Computed values

| compound | system | functional | remark | common logarithm of the rate constant of the back reaction in s⁻¹ per site, at 300 °C and unit coverages |
|---|---|---|---|---|
| the reaction Ti(CH3CH(CH3)O)2* → Ti(CH3CH(CH3)O)(CH3C(CH3)O)* + H* on Al-terminated Al3Ti(110) | - | harmonic transition-state theory on optB88-vdW//rev-vdW-DF2 | the same calculation in rev-vdW-DF2 missed its lab check on barriers; the program warned about an electronic state; the barrier may be too low, as DFT didn't follow the whole path | 10.3 |
| the reaction RuOF4* + BH2* → RuOF3* + BH2F* on Ru(0001) | - | harmonic transition-state theory on r2SCAN+rVV10//rev-vdW-DF2 | the same calculation in rev-vdW-DF2 missed its lab check on barriers; a bond is so stretched that an adsorbate may be little more than its pieces | -6.5 |
| decomposition of adsorbed MoO2(CH3)I to adsorbed MoO2I and adsorbed CH3 on the Mo(110) surface | - | harmonic transition-state theory on RPBE//rev-vdW-DF2 | a bond is so stretched that an adsorbate may be little more than its pieces; the barrier may be too low, as DFT didn't follow the whole path | 5.0 |
| Ir(C2H5)(CO)3 + H → Ir(CO)3 + C2H6 reaction with all species adsorbed on Ir(111) | - | harmonic transition-state theory on rev-vdW-DF2 | this method missed its lab check on barriers; the barrier may be far too high, as the path may not begin at the reactant's lowest pose; only an estimate, as no saddle converged | 2.6 |
| reaction CH* → C* + H* on Al/Sc-terminated Al3Sc(111) precovered with 14.6 N per nm² | 1.16 nm² cell | harmonic transition-state theory on optB88-vdW//rev-vdW-DF2 | the same calculation in rev-vdW-DF2 missed its lab check on clean surfaces' barriers; the surface itself rearranges; the layer rearranges into a higher form than its reference, and a lower one may exist; the layer rearranges into a lower form than its reference; the layer has a lower arrangement that the search missed; the barrier may be too high, as the path starts above the reactants' lowest state; counts from the reactant's rearranged layer; may include a further rebuilding of the surface | -11.5 |
| transfer of one I atom from adsorbed cyclo[CH(SiI)CHCHCHCH] to the surface, giving cyclo[CH(Si)CHCHCHCH]*, on the silicon-terminated (10-12) facet of TaSi2 | - | harmonic transition-state theory on optB88-vdW//rev-vdW-DF2 | the same calculation in rev-vdW-DF2 missed its lab check on barriers; the surface itself rearranges; the barrier may be too low, as DFT didn't follow the whole path | 5.5 |
| the reaction Mo(N(CH3)2)(NH3)* → Mo(N(CH3)2)* + NH3* on Mo/N-terminated β-Mo2N(001) | - | harmonic transition-state theory on rev-vdW-DF2 | this method missed its lab check on barriers; the program warned about an electronic state | 7.3 |
| splitting of surface-bound SiClF into adsorbed SiCl and one fluorine adatom on the silicon-terminated (111) face of C54-structure TiSi2 precovered with 17.6 extra silicon atoms per square nanometer | 1.36 nm² cell | harmonic transition-state theory on RPBE//rev-vdW-DF2 | the surface itself rearranges; the layer rearranges into a lower form than its reference; an adsorbed state may be short-lived; the layer has a lower arrangement that the search missed; the search may have missed a lower arrangement of the layer | 5.8 |